According to HSE06, Ba2CdAs2 (space group Ibam) has a calculated min. direct gap of 1.44 eV.